We ran ωB97M-V/SMD//B3LYP-D4 on the first intermediate in the aqueous cleavage of the Si-P bond of Si(OH)3-PH2 (a cluster model of phosphorus-doped silicon) by HF2⁻ (3 further explicit waters, etchant at 1 mol/L, associative path; at this point: adduct) and found that its WBI of the Si–P bond to the leaving group is 0.85, its central Si atomic charge (IAO) is 1.66 e, its IAO charge on the leaving P is -0.25 e and its Si–F Wiberg index for the newly created bond is 0.45.